DFT results

Crystal; Space group; System; observed; Theory; Result
Fe6SiP2; P-6, no. 174; -; -; GGA-PBE; volume 11.3 Å³/atom
Ca3EuN2H2; R3m, no. 160; -; -; r2SCAN+U; "energy of the trivalent state above the divalent one 0.47 eV per ion; shrinkage in volume from the divalent to the trivalent state 3.8 %"
Li3Ca2Cu2As3; P63/mmc; -; -; r2SCAN+rVV10; "density 4.25 g/cm³; energy above competing phases 23 meV/atom; cohesive energy 3.55 eV/atom"
LiOH·H2O; Cmc21; -; -; optB86b-vdW; magnetic moment 0.00 μB/atom
CaF2; Fddd; -; -; GGA-PBE; magnetic moment 0.00 μB/atom
YGa2; P6/mmm, no. 191; -; -; r²SCAN; "shear modulus 63 GPa; Young's modulus 151 GPa"
LaSbSiO6; P312; -; -; r²SCAN; "density 5.61 g/cm³; energy above competing phases 35 meV/atom; cohesive energy 5.82 eV/atom"
TiVNi6; P6_3/mmc, no. 194; -; -; r²SCAN; "density 8.38 g/cm³; cohesive energy 4.98 eV/atom; states at Fermi level 0.533 per eV per atom"
Ce2Co3Al; R-3m, no. 166; -; -; GGA-PBE; volume 16.0 Å³/atom
Sr2PtSe; Fm-3m, no. 225; -; -; r2SCAN+rVV10; magnetic moment 0.00 μB/atom
MnIrBeSi; F-43m, no. 216; -; -; r²SCAN; formation energy -0.26 eV/atom
β-thorium tetrachloride; -; spin-unpolarized; ThCl4 (I41/amd): density 4.59 g/cm³ (288 to 298 K), cohesive energy 4.75 eV per atom (heats of formation); r2SCAN+rVV10; "density 4.60 g/cm³; cohesive energy 4.89 eV/atom"